First-principles data

formula & case & method & result \\
\hline
the second transition state in the aqueous cleavage of the Si-N bond of Si(NHSiH3)(NH2)2-NHSiH3 (a cluster model of silicon nitride) by F⁻ & 3 further explicit waters, etchant at 1 mol/L, associative path; at this point: H transfer & B3LYP-D4/C-PCM & length of the Si–N bond to the leaving group 1.962 Å; imag. freq. (abs. value) 999 cm^-1 \\
the second transition state in the aqueous cleavage of the Si-N bond of Si(NH2)F2-N(SiH3)2 (a cluster model of silicon nitride) by F⁻ & 3 further explicit waters, etchant at 1 mol/L, associative path; at this point: Si-O forms and 2 H transfers & B3LYP-D4/C-PCM & length of the Si–N bond to the leaving group 1.818 Å; imag. freq. (abs. value) 769 cm^-1; length of the partially formed Si-O bond 2.048 Å; entering group–reaction centre–leaving group angle 86 ° \\
gaseous Si(NCO)2⁻ & doublet, anion of: bis(isocyanato)silicon & ωB97X-D3(BJ) & Si–N distance (center to ligand) 1.821 Å; angle between two Si–N bonds 95 ° \\
the first transition state in the aqueous cleavage of the Si-N bond of Si(NH2)2F-NHSiH3 (a cluster model of silicon nitride) by HF2⁻ & no further explicit waters, etchant at 1 mol/L, associative path; at this point: Si-F forms & B3LYP-D4/C-PCM & length of the Si–N bond to the leaving group 1.722 Å; imag. freq. (abs. value) 105 cm^-1; length of the partially formed Si-F bond 2.472 Å; entering group–reaction centre–leaving group angle 78 ° \\
tenth transition state in the aqueous cleavage of the Si-N bond of Si(NH2)3-NHSi(OH)3 (a cluster model of silicon nitride) by water (helped by H3PO4) & 3 further explicit waters, etchant at 1 mol/L, associative path; at this point: Si-N breaks & B3LYP-D4/C-PCM & length of the Si–N bond to the leaving group 2.825 Å; imag. freq. (abs. value) 61 cm^-1 \\
second intermediate in the aqueous cleavage of the Si-N bond of Si(NH2)3-NH2 (a cluster model of silicon nitride) by F⁻ & 3 further explicit waters, etchant at 1 mol/L, associative path; at this point: adduct & B3LYP-D4/C-PCM & length of the Si–N bond to the leaving group 2.001 Å; length of the new Si-F bond 1.732 Å; angle between the newly formed bond and the leaving-group bond 179 ° \\
the first transition state in the aqueous cleavage of the Si-N bond of Si(OSiH3)2(NH2)-NHSiH3 (a cluster model of silicon oxynitride) by water & 3 further explicit waters, in pure water, associative path; at this point: Si-O forms and 3 H transfers & B3LYP-D4/C-PCM & length of the Si–N bond to the leaving group 1.739 Å; imag. freq. (abs. value) 677 cm^-1; length of the partially formed Si-O bond 1.842 Å; entering group–reaction centre–leaving group angle 91 ° \\
first intermediate in the aqueous cleavage of the Si-N bond of Si(NHSiH3)2F-NHSiH3 (a cluster model of silicon nitride) by water (helped by H2PO4⁻) & 3 further explicit waters, etchant at 1 mol/L, associative path; at this point: adduct & B3LYP-D4/C-PCM & length of the Si–N bond to the leaving group 1.756 Å; length of the new Si-O bond 1.910 Å; angle between the newly formed bond and the leaving-group bond 88 ° \\
the second intermediate in the aqueous cleavage of the Si-N bond of Si(NH2)2F-NHSiH3 (a cluster model of silicon nitride) by NH2O⁻ & 3 further explicit waters, etchant at 1 mol/L, associative path; at this point: adduct & B3LYP-D4/C-PCM & length of the Si–N bond to the leaving group 1.744 Å; length of the new Si-O bond 1.659 Å; angle between the newly formed bond and the leaving-group bond 118 ° \\
first transition state in the aqueous cleavage of the Si-N bond of Si(NH2)3-N(SiH3)2 (a cluster model of silicon nitride) by F⁻ with NH4⁺ & 3 further explicit waters, etchant at 1 mol/L, its parts already together, associative path; at this point: Si-O forms and H transfer & B3LYP-D4/C-PCM & length of the Si–N bond to the leaving group 1.727 Å; imag. freq. (abs. value) 72 cm^-1; length of the partially formed Si-O bond 2.582 Å; entering group–reaction centre–leaving group angle 84 ° \\
fourth transition state in the aqueous cleavage of the Si-N bond of Si(OSiH3)(NH2)2-NHSiH3 (a cluster model of silicon oxynitride) by water & 3 further explicit waters, in pure water, associative path; at this point: Si-N breaks & B3LYP-D4/C-PCM & length of the Si–N bond to the leaving group 2.497 Å; imag. freq. (abs. value) 131 cm^-1 \\
the third transition state in the aqueous cleavage of the Si-N bond of Si(NH2)2(OH)-NHSiH3 (a cluster model of silicon nitride) by water & 3 further explicit waters, in pure water, associative path; at this point: H transfer & B3LYP-D4/C-PCM & length of the Si–N bond to the leaving group 1.917 Å; imag. freq. (abs. value) 1006 cm^-1 \\
first transition state in the aqueous cleavage of the Si-N bond of Si(NHSiH3)(NH2)2-NHSiH3 (a cluster model of silicon nitride) by water & 3 further explicit waters, in pure water, associative path; at this point: Si-O forms & B3LYP-D4/C-PCM & length of the Si–N bond to the leaving group 1.737 Å; imag. freq. (abs. value) 117 cm^-1; length of the partially formed Si-O bond 2.617 Å; entering group–reaction centre–leaving group angle 175 ° \\
the intermediate in the aqueous cleavage of the Si-N bond of Si(OH)-NH at a corner of the cage Si4(NH)6, whose other corners bear H (a cluster model of silicon nitride) by OH⁻ & 3 further explicit waters, etchant at 1 mol/L, associative path; at this point: adduct & B3LYP-D4/C-PCM & length of the Si–N bond to the leaving group 1.793 Å \\
first transition state along the H₃PO₄-mediated Si–N hydrolysis pathway of an aqueous Si(NH₂)F₂-NHSiH₃ cluster representing Si3N4 & 3 further explicit waters, etchant at 1 mol/L, associative path; at this point: Si-O forms & B3LYP-D4/C-PCM & length of the Si–N bond to the leaving group 1.661 Å; imag. freq. (abs. value) 64 cm^-1; length of the partially formed Si-O bond 2.752 Å; entering group–reaction centre–leaving group angle 81 ° \\
second transition state for cleavage of the Si-N bond in the silicon nitride cluster model Si(NH₂)F₂-N(SiH₃)₂ by aqueous OH⁻ & 3 further explicit waters, etchant at 1 mol/L, associative path; at this point: 2 H transfers & B3LYP-D4/C-PCM & length of the Si–N bond to the leaving group 1.743 Å; imag. freq. (abs. value) 897 cm^-1 \\